At the r2SCAN+rVV10 level, a C atom (in C16H41HfN4; bonded to 2 H, N and C; C-N 1.47 Å, C-C 1.53 Å) of reacted Hf(NEt2)4 (turned into C16H41HfN4 (with H from the slab, on O)) on amorphous Al2O3 with 7.2 OH per nm² (coverage 0.45 per nm²) (remark: one small patch, and a learned potential made the glass; the surface is metastable, as it has a lower form; other products may be lower) shows a shortest C-H bond distance of 1.09 angstrom, a max. C-H bond distance of 1.10 angstrom and a perpendicular height above the outermost heavy atom of the adsorbate-free substrate of 2.9 angstrom. According to DFT (r2SCAN), the (0001) facet of hexagonal aluminum nitride (AlN) (space group P6_3mc) (wurtzite, 19.9 Å slab relaxed in a 1×1 surface cell, cleaved between planes 1.90 Å apart, N-terminated face (opposite face Al-terminated), Al atom 0.38 Å below the outermost atom) (remark: may depend on the slab's thickness) has an atomic displacement along the outward surface normal from the bulk-truncated position of 0.00 angstrom, an in-plane displacement from the bulk position of 0.00 angstrom, a QTAIM atomic charge of 2.41 e, a shortest Al-N interatomic distance of 1.833 angstrom and a local magnetic moment of 0.02 μB. At the r2SCAN+rVV10 level, a free-standing (210) film of 12 cation layers cut from antipolar orthorhombic (Pbca) ZrO2 (indexed on a 10.1 × 5.3 × 5.1 Å cell, bare) (remark: not checked against measurements) shows a surface energy γ (mean of both faces) of 1.9 J m⁻², a relative energy ΔE referenced to monoclinic P21/c bulk of 382.0 meV per cation, an energy of the parent bulk crystal relative to the bulk monoclinic (P21/c) phase of 21.0 meV per cation and a magnitude of the vacuum potential step across the slab of 0.00 eV. At the DFT (r2SCAN) level, an O atom (bonded to 1 In and 2 Ga; 3.78 Å from the defect) at an O vacancy (charge +2; the missing O was bonded to 3 Ga; nearest metals Ga at 2.2 Å, Ga at 2.2 Å, Ga at 2.8 Å, Ga at 2.9 Å and Ga at 3.5 Å) in In-Ga-O in the amorphous phase (In:Ga at. ratio 1:1) (remark: not checked against measurements; a learned potential made the glass; without the cell's charged background, about 0.2 eV higher per unit of positive charge; with the core hole its sign may differ) shows an initial-state O 1s core-level binding energy shift relative to the O average in the defect-free film of -0.20 eV and an initial-state chemical shift of the O 1s XPS binding energy from the same atom's defect-free value of 0.02 eV.